DFT results

| Compound | Symmetry | Case | Theory | Remark | Result | measured |
|---|---|---|---|---|---|---|
| NiCu₂Al intermetallic | #156 | (11-20) facet, film thickness 6.7 Å | DFT (PBE) | - | surface energy 1.45 J/m² | - |
| indium scandium oxide (InScO₃) | #12 | (100) facet, film thickness 11.6 Å | DFT (PBE) | - | ionization energy 6.13 eV | - |
| strontium magnesium zinc nitride (Sr₄MgZnN₄) | #65 | - | DFT (PBEsol) | - | theoretical gap between filled and empty levels 0.166 eV | - |
| GeSi9 | Cm | - | GFN1-xTB (tight binding) | - | volume 22.2 Å³ per atom | - |
| vanadium tungsten nitride (VWN₂) | #44 | (100) facet, film thickness 7.1 Å | MACE-MPA-0 (machine-learned potential) | - | surface energy 2.04 J/m² | - |
| CsRbKCrF₆ | #216 | - | PBEsol+U | - | magnetic moment 0.30 μB per atom | - |
| HfSeTe | - | Br_Te in a sheet, site fraction 1/12 | DFT (PBEsol) | doubtful | work function 4.74 eV | - |
| WMoS2Se2 | Cm | sheet, 1 layer | DFT-LDA | - | ionization energy 5.75 eV | - |
| 2H-CuAlO2 | P63/mmc | (11-20) surface, 4.3 Å film | WC | - | ionization energy 4.85 eV | - |
| W₂S₅O | #139 | - | SCAN | doubtful: it includes the strain energy of another functional's geometry | formation energy -0.30 eV per atom | - |
| sodium magnesium manganese oxide (Na₂MgMn₃O₈) | #166 | - | PET-OMat-S (machine-learned potential) | - | elastic constant C44 35.46 GPa; highest zone-centre vibration of the computed cell 638.8 cm⁻¹; Poisson's ratio (Hill average) 0.312; longitudinal speed of sound in a polycrystal 6.802 km/s; transverse speed of sound in a polycrystal 3.558 km/s; elastic Debye temperature 526.4 K | - |
| LiLaBi₂ intermetallic | #129 | (100) facet, film thickness 9.1 Å | DFT (PBEsol) | - | surface energy 0.97 J/m² | - |
| TiSiO₄ | #65 | - | DFT (PBEsol) | doubtful | static dielectric constant 105.1 | Ti0.5Si0.5O2 (alloy): static permittivity 23 (sol-gel film calcined at 600 C, 0.5 kHz to 13 MHz, approximate) |
| zincblende SiGe | - | Vac_Ge×, supercell of 32 atoms | DFT-LDA | - | mean outward shift of the defect site's first shell of neighbours -0.274 Å; largest shift of a host atom 0.274 Å | - |
| ZrTiSiGe | #11 | - | PET-OMat-S (machine-learned potential) | - | formation energy -0.76 eV per atom | - |
| Hg₂ZnS₂Se | #156 | (11-20) facet, film thickness 8.3 Å | HSEsol | - | ionization energy 6.24 eV | - |